Simulation summary

According to optB88-vdW//rev-vdW-DF2, CH₃N(CH)CH₂CN(CH₃)CH₃(ads) → CH₃N(CH)CH₂CN(CH₂)CH₃(ads) + H(ads) on the Co(0001) surface (remark: the same calculation in rev-vdW-DF2 missed its lab check) has an intrinsic activation energy of the surface step, from the adsorbed reactant of 0.95 eV.
According to rev-vdW-DF2, a fully strained (unrelaxed in-plane) epitaxial Fe layer on Cu(100) (remark: the same calculation in r2SCAN+rVV10 missed its lab check on wetting) has a formation energy per atom of monolayer 1 relative to the unstrained bulk metal (negative = wetting) of 0.68 eV, a per-atom energy of added monolayer 2 with the unstrained bulk metal as zero of 0.03 eV, a per-atom energy of added monolayer 3 with the unstrained bulk metal as zero of 0.17 eV, a Δγ = (E_ML/sub − E_sub − N E_bulk)/A of 1.67 J/m2, an E_b per atom at 1 ML vs. free atoms (positive = bound) of 4.35 eV and an energy per atom for the first ML to go subsurface, under the outermost substrate layer of -0.32 eV.
According to LAK on r2SCAN geometries, a Ga atom (bonded to 4 O; 3.45 Å from the defect) at an O vacancy (charge +2; the missing O was bonded to 3 Ga and 1 Zn; nearest metals Ga at 1.9 Å, Zn at 2.4 Å, Ga at 2.4 Å, Ga at 2.5 Å and Ga at 3.2 Å) in Ga-Zn-O in the amorphous phase (Ga:Zn at. ratio 5:1) (remark: such values missed their lab check; a learned potential made the glass) has a ⁷¹Ga quadrupole coupling constant (C_Q) of 13.2 MHz.
At the harmonic transition-state theory on optB88-vdW//rev-vdW-DF2 level, the CH₃C(C)CCH₃ + O → CH₃C(C)CCH₂ + OH reaction with all species adsorbed on Ru(0001) (remark: the same calculation in rev-vdW-DF2 missed its lab check on barriers) shows a base-10 logarithm of the per-site forward rate constant in s⁻¹ at 200 °C and unit coverages of -1.2, a base-10 logarithm of the per-site forward rate constant in s⁻¹ at 300 °C and unit coverages of 1.2, a base-10 logarithm of the per-site forward rate constant in s⁻¹ at 400 °C and unit coverages of 2.9 and a log10 of the backward rate constant in site⁻¹ s⁻¹ at 300 °C and unit coverages of 4.8.
According to DFT (LDA), wurtzite GaN with Ca on 4.17% of the cation sites and Nb on 2.08% of the cation sites (stress-free, one quasi-random Ga45Ca2NbN48 cell) (remark: not checked against measurements) has a k_t² of 2.2 %.
At the ωB97M-V//ωB97X-D3(BJ) level, the gas-phase dissociative electron attachment e⁻ + WF2(NH2) → WF(NH2) + F⁻ (remark: not checked against measurements; a ground state's spin is unsure) shows a thermochemical threshold E_th(0 K) of 2.36 eV.
At the optB88-vdW//rev-vdW-DF2 level, SiH₂N(CH₃)₂* -> SiHN(CH₃)₂* + H* on IrSi(011) with Si termination, in the b < a < c setting (remark: the same calculation in rev-vdW-DF2 missed its lab check) shows an intrinsic activation energy of the surface step, from the adsorbed reactant of 0.46 eV.
At the r2SCAN-D4//ωB97X-D3(BJ) level, the gas-phase dissociation AsH2(NMe2) → AsH2 + NMe2 (remark: not checked against measurements) shows a 0 K bond dissociation energy of 2.02 eV.
At the HSE06 on r2SCAN geometries level, an In atom (bonded to 6 O at 2.12 to 2.26 Å) in amorphous In-Ga-Zn oxide (In:Ga:Zn = 2:1:2) (defect-free, quenched sample 3) (remark: such values missed their lab check, which had only other elements; a learned potential made the glass) shows a QCC C_Q for In-115 of -89 MHz.
At the ωB97M-V//ωB97X-D3(BJ) level, the gas-phase dissociation TaF5(thf)⁻ → TaF4(thf) + F⁻ (thf: tetrahydrofuran) (remark: not checked against measurements) shows a D(0 K) of 3.42 eV.
According to ωB97M-V/SMD//B3LYP-D4, Ge–O bond cleavage in Ge(OH)₂F-OSiH₃ (a cluster model of SiGe oxide) by HF and H₃O⁺ in aqueous solution (microsolvated by 3 additional H2O, c(preassociated etchant) = 1 mol/L, associative path) (remark: this method missed its lab check) has a Gibbs energy change ΔG for forming the prereaction complex from the separated reactants at 25 °C of 30.2 kJ/mol, a relative Gibbs energy of intermediate 1 (adduct, 25 °C, separated reactants = 0) of 13.9 kJ/mol, a Gibbs energy ΔG of the 2nd intermediate (addition complex) relative to the infinitely separated reactants at 25 °C of -3.8 kJ/mol, a Gibbs free energy of TS3 (Ge–O bond formation with H transfer) relative to the separated reactants at 25 °C of 26.8 kJ/mol, a relative free energy ΔG of the adduct INT3 at 25 °C with the separated reactants as reference of -8.5 kJ/mol and a G_rel of the 4th TS (2 hydrogen transfers, 25 °C, zero at separated reactants) of 8.2 kJ/mol.
According to DFT-r2SCAN, a Zn atom (neighbours O at 1.96, 1.97, 1.97 and 1.98 Å; H at 2.09 Å; nearest metal Zn at 2.96 Å; 2.09 Å from the defect) at interstitial H (charge 0; as H on metal; nearest metals Zn at 1.8 Å, Zn at 2.1 Å, Ga at 2.4 Å, Zn at 2.4 Å and Zn at 2.9 Å) in amorphous phase of In-Ga-Zn-O with 1:1:4 cation stoichiometry (remark: a learned potential made the glass; this form is never the stable one in HSE06) has a s-like net spin within the atom's PAW radius of -0.004 electrons, a spin-up minus spin-down p occupancy of the atom's PAW sphere of -0.003 electrons and a d-orbital spin population in the atom's PAW sphere of 0.018 electrons.
At the PBE0-D3(BJ)//ωB97X-D3(BJ) level, the gas-phase dissociative ionization e⁻ + SnI → Sn⁺ + I + 2 e⁻ (remark: not checked against measurements) shows a thermochemical threshold E_th(0 K) of 9.99 eV.
At the BEEF-vdW on rescaled rev-vdW-DF2 geometries level, outward diffusion of F at the Si-terminated TaSi2(10-12) surface (1.0 F atoms/nm², from its most stable site up to 2.15 Å deep to that on the surface) (remark: not checked against measurements; a host atom moved far off its site) shows an overall energy barrier without zero-point correction of 0.18 eV.
According to HISS, a vacancy of Si next to interstitial F in zinc-blende SiGe (space group F-43m) (an ordered alloy, net spin 1 μB at charge 0 and 2 μB at charge -1) (remark: the same atoms are lower as another defect; the spin is unsure; from an extrapolated curve; such barriers missed their lab check, and real ones can be far lower) has an E_b,p (classical, CC diagram, q = -1 before capture) of 0.96 eV.
According to RPBE//r2SCAN+rVV10, an inhibitor layer of pinacolborane (bound by HBpin → BC6H12O2* + ½ H2) on clean tungsten (110) surface (1.48 nm² supercell) (remark: r2SCAN+rVV10 missed its lab check on layers' densities and losses; this form may be reached only by further steps) has a reaction energy per newly adsorbed molecule as the surface density rises from 0 to 0.7 molecules/nm² of -0.19 eV, a reaction energy per newly adsorbed molecule as the surface density rises from 0.7 to 1.3 molecules/nm² of -0.05 eV, a reaction energy per newly adsorbed molecule as the surface density rises from 1.3 to 2 molecules/nm² of 0.25 eV and a reaction energy per newly adsorbed molecule as the surface density rises from 2 to 2.7 molecules/nm² of 1.72 eV.
According to r2SCAN+rVV10, one H2O molecule in a-SiCN:H with 21 at.% H (modeled as Si₄₆N₃₂C₂₆H₂₈) (at the bottleneck of a single glass model, ring made of 4 Si, 3 C and 1 N, centered 1.4 Å from the nearest atom of the undeformed glass, closest gas–glass pair H–C at 1.51 Å) (remark: not checked against measurements; the glass is a bond-switching model; for the intact gas, which may also react with the glass; a lower path may be missing) has an energy barrier for permeation from the gas phase to the highest saddle point on the most favourable path through the glass of 5.34 eV, an overall diffusion barrier along the optimal minimum-energy path (MEP) through the glass, referenced to the lowest-energy site of 5.90 eV and a ΔE_ZPE for the barrier to permeation of 0.13 eV.
According to DFT-PBEsol, Sn-alloyed CaTiO₃ perovskite with 7 Sn on the Ti sublattice per 8 formula units (unstressed P-1 structure, one quasi-random configuration, a ≤ b ≤ c in pseudocubic notation) (remark: not checked against measurements) has a lattice constant a of 3.926 Å, a cell parameter along the b axis of 3.937 Å, a c of 3.939 Å, a cell volume per formula unit of 60.86 Å³, a mean bridging-anion bond angle between neighbouring octahedra of 146.2 degrees and a maximum deviation from 90° of the angles between lattice vectors of 1.8 degrees.
At the r2SCAN on r2SCAN+rVV10 geometries level, a surface Si atom (bonded to 4 Si, and to Zr of the adsorbate; 1.5 Å below the adsorbate-free surface's top heavy atom) beside reacted ZrCl4 (split into Cl2Zr (on Si) and 2 × Cl (on Si)) on Si(100)-p(2×2) (clean, buckled dimers) (adsorbed at an areal density of 0.85/nm²) (remark: other products may be lower) shows a Bader atomic charge q(Si) in the electronic ground state of -0.28 e and a Si Bader charge (core-hole state, incl. hole charge) of -1.43 e.
According to r2SCAN on r2SCAN+rVV10 geometries, intact adsorbed O3 on bare Al(111) (coverage 0.91 per nm²) (remark: at best metastable, as a reacted form is lower) has a work function after adsorption of 4.59 eV.
According to HSE06 ΔSCF on r2SCAN+rVV10 geometries, a Mo atom (in ClMoO2; bonded to 2 O and Cl, and to 3 O of the surface) of the adsorbed product of the step MoO2Cl2 → MoO2Cl* + Cl* on bare (110)-oriented surface of rutile-structured SnO₂ (adsorbed at an areal density of 0.78/nm²) (remark: its lab check passed, but had no case like this; its calibration, in a metal, may not carry over; the product may have lower forms; less sure, as electrons probably drifted into a level that the hole pulls down; functionals disagree widely; less sure for a transition metal in a compound) has a Mo 3d5/2 BE (vs. E_vac of the adsorbate-free surface, one-point calibration to experiment) of 239.90 eV.
At the transition-state theory on rev-vdW-DF2//r2SCAN+rVV10 level, the reaction O-H* + Mo(NMe2)4 → O-Mo(NMe2)3* + HNMe2 (Mo(NMe2)4 = tetrakis(dimethylamido)molybdenum) at a full inhibitor layer of aniline (bound by aniline + OH* → C6H6N* + H2O; 4.5 per nm²) on amorphous Al₂O₃ with 7.2×10¹⁴ OH/cm² (1.11 nm² supercell, gas pressure 10 Pa) (remark: not checked against measurements; from a constrained structure, not a true saddle; its electronic state is in doubt; one patch of a glass that a learned potential made; other bonds change too; the final products' energy is unknown; the slab has a lower form; with estimated vibrations) shows a log₁₀ of the net reaction rate per surface site (s⁻¹) at 150 °C, side reactions ignored of -134.1, a log₁₀ of the net reaction rate per surface site (s⁻¹) at 250 °C, side reactions ignored of -109.5 and a log₁₀ of the net reaction rate per surface site (s⁻¹) at 350 °C, side reactions ignored of -92.8.
According to r2SCAN+rVV10, an isolated Mo adatom on Cu(100) whose top layer contains Al at a fraction of 1/4 (remark: the added element's arrangement is assumed) has a distance to the closest Cu atom at the transition state for the easiest surface hop of 2.48 Å, a saddle-point height over the outermost atom of the clean surface, lowest-energy hopping path of 2.06 Å, a Bader charge at the transition state for the most favourable hop of 0.06 e and a magnitude of the adatom's Hirshfeld spin moment at the transition state of the lowest-barrier hop of 4.31 μ_B.
At the ωB97M-V//ωB97X-D3(BJ) level, gaseous ReO(NH2)⁻ (doublet, anion of: amidooxorhenium) (remark: a ground state's spin is unsure) shows a ΔE_elec (quartet − doublet) of 0.14 eV.
At the optB88-vdW//rev-vdW-DF2 level, the reaction 4/3 RuAl(s) + RuCl4(g) → 7/3 Ru(s) + 2/3 [AlCl3]2(g) (remark: this method missed its lab check, putting depositions too far uphill) shows a ΔE_elec of reaction of -5.15 eV, a free energy change of the reaction at 200 °C, 1 bar of each gas of -4.80 eV, a free energy change of the reaction at 300 °C, 1 bar of each gas of -4.74 eV and a free energy change of the reaction at 400 °C, 1 bar of each gas of -4.68 eV.
According to DFT-r2SCAN, an Y atom dissolved interstitially in amorphous SiO₂ (charge state +2, ground-state site in each structural model, averaged over models) (remark: this method missed its lab check; a learned potential made the glass; charge or spin leaves the guest in some cells) has a distance from Y to its nearest neighbor of 2.05 Å.
At the DFT-HSE06 level, the oxygen vacancy near the interface between a HfO₂/SiO₂ stack and Si₀.₇₅Ge₀.₂₅(001) strained to the silicon lattice (2.6 Å into the amorphous SiO2 from interface 1, the upper (001) face of Si0.75Ge0.25 against SiO2, total charge 0, reaction: among the atoms of Si-Si + H2, a step that breaks H-H and forms Hf-O, Si-H and Si-H) (remark: one path at one site in one model; the reactants have a lower arrangement; not checked against measurements) shows an E_FS − E_IS of -2.46 eV.
At the B2GP-PLYP-D3(BJ)//ωB97X-D3(BJ) level, gaseous Si(iPr)F2 (name: difluoro(isopropyl)silicon) (remark: not checked against measurements) shows a vertical ionization potential of 8.54 eV, an adiabatic ionization energy of 7.37 eV, a vertical electron affinity of 0.94 eV and a negative-ion vertical detachment energy of 2.14 eV.
At the DFT-PBEsol level, cubic Laves phase Al₂Sr (r2SCAN-relaxed structure) shows a ρ₀ × λ, isotropic constant electron mean free path of 12.9 ×10⁻¹⁶ Ω m².
According to DFT-r2SCAN, monolayer SnSe (SnS type) (in a form with no polar shift, on the polar form's lattice) (remark: not checked against measurements) has a total energy minus that of the polar form of 152.32 meV per 4-atom cell.
According to r2SCAN ΔSCF on r2SCAN+rVV10 geometries, a Si atom (bonded to 4 O) of intact adsorbed Si(OEt)4 on bare Ir(111) (coverage 0.98 per nm²) (remark: not checked against measurements) has a core-level Si 2p3/2 binding-energy shift (relative to Si bonded to 4 O in gaseous Si(OEt)4, after adding the adsorbate-free surface's work function) of 0.60 eV, an initial-state part of the Si 2p3/2 shift (relative to Si bonded to 4 O in gaseous Si(OEt)4, after adding the adsorbate-free surface's work function) of 2.28 eV and a final-state (screening) part of the Si 2p3/2 shift (relative to Si bonded to 4 O in gaseous Si(OEt)4, after adding the adsorbate-free surface's work function) of -1.68 eV.
According to rev-vdW-DF2//r2SCAN+rVV10, the reaction Ti(HCOO)* + HCOOH(g) → Ti(HCOO)2* + H* (on O) at a top Ti atom (originally bonded to 5 O) on anatase TiO₂(101) without adsorbates (1.55 nm² surface cell) (remark: not checked against measurements; a state may be metastable) has a ligand-uptake reaction energy of -0.78 eV.